DFT results

We ran DFT (PBEsol) on V_{Zr}× in PRuZr (space group P31m) (27-atom supercell) and found that its DOS within ~0.4 eV of E_F is 0.484 states/eV per atom. We ran DFT (PBEsol) on IrSc5Zn4 (space group P4/mmm) and found that its mean atomic volume is 17.6 A^3/atom. When Pd_{Co} in Co2Pu (space group Fd-3m) (site fraction 1/16) is calculated with N12 (remark: doubtful), the DOS within ~0.4 eV of E_F is 2.376 states/eV per atom, the spin polarization P close to the Fermi level is 73.84 %, the net spin magnetization integrated over the cell is 28.79 Bohr magnetons and the max. atomic spin moment m_s is 5.012 Bohr magnetons. When Na2LiBiO4 (space group Fmmm) is calculated with DFT-LDA, the theoretical band gap is 0.68 eV. We ran DFT-LDA on a sheet of Li2HOCl (space group P4mm) (1 layer) and found that its theoretical band gap is 3.52 eV. We ran r2SCAN meta-GGA on the (010) face of AuInLa3Mg2Pt2 (space group Amm2) (13.2 Å thin film) and found that its mean nearest-neighbour distance is 2.870 Å, its film thickness (nucleus to nucleus) is 12.09 Å and its shortest interatomic distance is 2.753 Å. When H_{i}× in Pd3S8 (space group R-3) (33-atom simulation cell, S-rich chemical potentials) is calculated with BEEF-vdW (remark: doubtful: it includes the strain energy of another functional's geometry), the ΔE_f is 0.55 eV. When As_{Sb} in PtSbSe (space group P3m1) (site fraction 1/9) is calculated with DFT (PBEsol), the substitutional energy is 0.22 eV. When In3Rh2Sc3 (space group P-62m) is calculated with r²SCAN+SOC, the DOS within ~0.4 eV of E_F is 0.582 states/eV per atom. We ran r2SCAN meta-GGA on the (10-10) face of Ag3Au3Ga (space group P63/m) (13.1 Å thin film) and found that its DOS within ~0.2 eV of E_F is 0.303 states/eV per atom. When V_{Mg}× (4-fold site) in Ag4Mg6Y (space group P-6m2) (33-atom host supercell, chemical potentials taken from the elemental phases) is calculated with PET-MAD-S 1.6 (machine-learned potential), the ΔE_f is 1.07 eV. We ran DFT (PBEsol) on a (0001) film of Mg2CuAl (about 13 Å thick (on the ordered crystal's own axes), with Ca for the outermost Mg) and found that its workfunction is 2.70 eV. We ran HSE06 hybrid DFT on the (001) face of PdTa2 (space group P4/nmm) (9.3 Å thin film) and found that its DOS within ~0.2 eV of E_F is 0.770 states/eV per atom. We ran HSE06 hybrid DFT on Mo_{Co} in CoHfSi (space group Pnma) (site fraction 1/8) and found that its substitutional energy is 0.86 eV. We ran DFT (PBEsol) on Al3Ba2H3RaSi3 (space group R3) and found that its energy at which optical absorption first reaches 10 per micrometre is 1.286 eV, its R at 589 nm is 50.42 %, its 589 nm refractive index is 4.792, its extinction coefficient at 589 nm is 2.261, its 193 nm refractive index is 1.136 and its extinction coefficient at 193 nm is 1.845. When B4Ir5La2 (space group Fmmm) is calculated with r2SCAN meta-GGA, the unit-cell parameter a is 5.558 Å, the cell parameter along the b axis is 10.10 Å and the unit-cell parameter c is 11.35 Å.